amorphous InGaZnO4 with a low mass density of 4.75 g cm⁻³, hydroxyl's O at an O vacancy holding two H (charge +2)
functional: HSE06 ΔSCF on r2SCAN geometries
remark: a learned potential made the glass; some sites include a lasting rearrangement of the glass
scatter (1σ) of the core-level O 1s binding-energy shift (over 8 sites): 0.28 eV